Simulation summary

hydroxylated (101) surface of α-cristobalite SiO₂, 4.9 OH nm⁻², all single silanols, reaction O-SiH2(NEt2)* + H2O → O-SiH2(OH)* + HNEt2 (co-reactant's ligand exchange; following O-H* + SiH2(NEt2)2 → O-SiH2(NEt2)* + HNEt2; the grafted Si is bonded to one O of the surface), in-plane supercell area 1.63 nm²
functional: r2SCAN+rVV10
remark: the saddle covers only part of the step
zero-point vibrational contribution to the activation energy out of the adsorbed precursor state: -0.01 eV
zero-point vibrational energy (ZPVE) correction to the TS energy, relative to the separated reactants: 0.12 eV

hydroxylated (1̄11) surface of monoclinic HfO₂ with 2.3 terminal and 2.3 bridging OH groups per nm², F atom (in FN; bonded to N) of reacted NF3 (split into FN (on O) and 2 × F (on Hf)), surface coverage 0.76 nm⁻²
functional: r2SCAN ΔSCF on r2SCAN+rVV10 geometries
remark: not checked against measurements; other products may be lower
F 1s BE shift, initial-state part (reference: F bonded to N in gas-phase NF₃): -1.54 eV

gaseous GaH(OtBu), name: (tert-butoxo)hydridogallium
functional: ωB97X-D3(BJ)
stockholder (Hirshfeld) charge on Ga: 0.34 e
Hirshfeld (stockholder) charge of the terminal H directly attached to the central Ga: -0.11 e
Hirshfeld charge on the tert-butoxide ligand: -0.23 e
net Hirshfeld spin population at the Ga site: 0.70
Hirshfeld spin population of the monatomic H ligand on the central Ga: 0.16
Hirshfeld ρ_spin(OtBu): 0.14

low-density amorphous InGaZnO₄ (4.75 g/cm³), O vacancy holding two H (charge +2)
functional: DFT-r2SCAN
remark: not checked against measurements; a learned potential made the glass; without the cell's charged background, about 0.2 eV higher per unit of positive charge; with the core hole its sign may differ; some sites include a lasting rearrangement of the glass
O 1s core-level shift ΔE_B in the initial-state approximation, averaged over O within 4 Å of the defect excluding hydroxyl groups and referenced to those atoms without the defect (mean value for 8 sites): 0.26 eV
initial-state chemical shift of the O 1s binding energy (average for O up to 4 Å from the defect, OH groups excluded, relative to their own defect-free values, lower end of the range over 8 sites): 0.19 eV
initial-state O 1s ⟨E_B(with defect) − E_B(without defect)⟩ over the same non-OH O atoms within 4 Å of the defect (maximum of 8 sites): 0.32 eV

second transition state in the aqueous cleavage of the Al-F bond of AlF2(H2O)3-F by HF, 3 further explicit waters, etchant at 1 mol/L, a path on which the metal first binds the new group; at this point: Al-F breaks and H transfer
functional: B3LYP-D4/C-PCM
Al–F distance to the leaving group: 2.610 Å
magnitude of the imaginary wavenumber: 71 1/cm

gas-phase conversion of Ru(trimethylenemethane)(CO)₂ to Ru(NH₂)₂(trimethylenemethane)(CO)₂ by oxidative addition of N₂H₄, tmm: trimethylenemethane
functional: r2SCAN-D4 on a saddle from the learned potential OrbMol-v2
remark: not checked against measurements; DFT didn't confirm this saddle
transition-state electronic energy relative to the separated reactants (triplet path): 162.6 kJ/mol

PtAl (#198), freestanding 2.93 nm thick membrane with (100) surface orientation, made, at 300 K, transport along the better-conducting in-plane <100> axis, 24 atomic layers thick, two Al/Pt surfaces each cut 0.92 Å above the adjacent Al/Pt layer
functional: PBEsol + non-self-consistent spin-orbit coupling on rescaled r2SCAN geometries
remark: not checked against measurements
ballistic conductance per unit width for a Fermi level shift of -0.2 eV: 9.75 G₀/nm
ballistic conductance per unit width for a Fermi level shift of -0.1 eV: 7.42 G₀/nm
ballistic conductance per unit width for a Fermi level shift of +0.1 eV: 6.57 G₀/nm
ballistic conductance per unit width for a Fermi level shift of +0.2 eV: 7.59 G₀/nm

a shorted capacitor of wurtzite Al0.67Sc0.33N (0001) between Al-ended RhAl(001) electrodes, 8 cation planes thick, ordered alloy with zigzag chains of the rarer cation, CsCl-type RhAl strained to fit the film, abrupt single-domain model, at the interface that the polarization points away from
functional: r2SCAN+rVV10
remark: not checked against measurements; the electrode is strained by up to 5.3%
interlayer spacing between the last cation layer of the film and the first electrode layer: 2.48 Å
buckling of the first electrode layer: 0.47 Å
areal Bader charge density of the nearer half of the electrode: 6.83 e/nm²
mean Bader charge on the outermost nitrogen atoms of the film: -2.28 e
maximum N–cation rumpling at the film's termination (positive for N outward): 0.66 Å

zinc-blende GaP (F-43m), interstitial Ni
functional: r2SCAN with HSE06 band edges
remark: a lower state may be missing
most positive thermodynamically stable charge state: 1 e
lowest stable charge state q: 0.00 e

Cu (copper) (#225), interstitial boron atom paired with a substitutional phosphorus atom on the copper site, 108-site supercell, pair separation 3.40 Å, 3 common host neighbors, B coordinated by 6 Cu
functional: DFT-r2SCAN
P off-site displacement: 0.13 Å

gaseous MoCl3(OEt)⁺, cation of: trichloro(ethoxo)molybdenum
functional: ωB97M-V//ωB97X-D3(BJ)
spin degeneracy of the electronic ground state: 2

the reaction CH3NH* → CH2NH* + H* on Si-terminated TaSi2(10-12)
functional: harmonic transition-state theory on RPBE//rev-vdW-DF2
log10 of the rate constant of the forward reaction in s⁻¹ at 200 °C: -3.8
log10 of the rate constant of the forward reaction in s⁻¹ at 300 °C: -0.9
log10 of the rate constant of the forward reaction in s⁻¹ at 400 °C: 1.1